First-principles data

When the reaction O-WF5* + H2O → O-WF4(OH)* + HF (co-reactant's ligand exchange; following O-H* + WF6 → O-WF5* + HF; the grafted W is bonded to one O of the surface) on α-cristobalite SiO2(101) surface with a single-silanol density of 4.9 nm⁻² (1.63 nm² surface cell) is calculated with transition-state theory on rev-vdW-DF2//r2SCAN+rVV10 (remark: r2SCAN+rVV10 missed its lab check on barriers), the log10(rate/s⁻¹) per free site from the gas at 1 Torr, 100 °C is -2.1, the log10(rate/s⁻¹) per free site from the gas at 1 Torr, 200 °C is -1.7, the log10(rate/s⁻¹) per free site from the gas at 1 Torr, 300 °C is -1.4, the log10(rate/s⁻¹) per free site from the gas at 1 Torr, 400 °C is -1.2, the base-10 logarithm of the rate constant (s⁻¹) at 100 °C, with the adsorbed state as the initial state is 0.3 and the base-10 logarithm of the rate constant (s⁻¹) at 200 °C, with the adsorbed state as the initial state is 2.5.
We ran HSE06 on r2SCAN geometries on crystalline silicon (Fd-3m) with 9.2×10²⁰ cm⁻³ of bismuth impurities occupying 1.85% of the lattice sites (neutral dopants arranged periodically, fixed undoped r2SCAN cell, without spin-orbit interaction) (remark: not checked against measurements) and found that its relative band velocity at E_F (doped/undoped, with the dopant-array band-folding correction) is 1, its spectral weight of the unfolded band at the Fermi surface is 94 %, its Bi band character at E_F is 5.5 % and its band weight on replaced host atom (undoped, at FS) is 1.9 %.
We ran PBEsol on randomly distributed Al vacancies in HfAl (space group Cmcm) (c = 6.2/100 per lattice site, or 12% relative to Al sites only) and found that its ρ_calc is 9.26 g/cc and its (V − V_perfect)/V_perfect at equal number of lattice sites (uncertainty ≥ 0.5 pp) is -1.9 %.
When gaseous FeO(OH)⁻ (quintet, anion of: hydroxooxoiron) is calculated with ωB97X-D3(BJ), the mode 1 harmonic frequency (6 modes sorted low to high) is 142 cm⁻¹, the mode 2 harmonic frequency (6 modes sorted low to high) is 150 cm⁻¹, the mode 3 harmonic frequency (6 modes sorted low to high) is 524 cm⁻¹, the mode 4 harmonic frequency (6 modes sorted low to high) is 552 cm⁻¹, the mode 5 harmonic frequency (6 modes sorted low to high) is 846 cm⁻¹ and the mode 6 harmonic frequency (6 modes sorted low to high) is 3913 cm⁻¹.
We ran DD-PBE0 on oxygen interstitial defect in amorphous In-Ga-Zn oxide of metal composition In:Ga:Zn = 3:1:1 (site hosting a peroxo group at defect charge 0, one O having In neighbors at 2.23 and 2.26 Å, its partner In at 2.08 Å and Ga at 2.14 Å) (remark: a learned potential made the glass; not checked against measurements, and a related check on crystals missed; a single hole may be bound too weakly; one site in one model) and found that its (-/0) defect level below the bottom of the conduction band is 0.02 eV, its (2-/-) defect level below the bottom of the conduction band is 1.10 eV, its acceptor ionization energy (-/0) is 3.15 eV and its (2-/-) defect level above the top of the valence band is 2.07 eV.
We ran HSE06 on r2SCAN geometries on an O atom (bonded to 2 Ga and 1 Zn; 3.23 Å from the defect) at an O vacancy holding one H (charge +1; as H on metal; the missing O was bonded to 1 In and 3 Zn; nearest metals Zn at 1.9 Å, Zn at 1.9 Å, Zn at 2.3 Å, In at 2.4 Å and Ga at 3.6 Å) in amorphous InGaZnO4 (cooled at 270 K/ps) (remark: such values missed their lab check; a learned potential made the glass) and found that its ¹⁷O quadrupole coupling C_Q (eQV_zz/h) is 5.75 MHz.
When the protonolysis reaction NbCl5 + (CH3)2NNH2 → Nb(CH3N(CH3)NH)Cl4 + HCl in the gas phase is calculated with PW6B95-D3(BJ)//ωB97X-D3(BJ) (remark: the same calculation in ωB97M-V missed its lab check on activation energies), the singlet TS enthalpy relative to isolated reactants (T = 298 K) is -18.1 kJ/mol.
When a Ru atom (in C5H5Ru; bonded to 5 C, and to 3 Si of the surface) of the adsorbed product of the step Si-H* + RuCp2 → Si-Ru(C5H5)* + CpH on (2×1)-reconstructed Si(100) surface with each dimer atom capped by one H (adsorbed at a surface density of 0.85 × 10¹⁴ per cm²) is calculated with HSE06 ΔSCF on r2SCAN+rVV10 geometries (remark: its lab check passed, but had no case like this; its calibration, in a metal, may not carry over; the product may have lower forms; less sure, as electrons probably drifted into a level that the hole pulls down; less sure for a transition metal in a compound), the Ru 3d5/2 core-electron binding energy (CEBE) from the adsorbate-free substrate's vacuum level on a scale anchored to one measured line is 284.84 eV.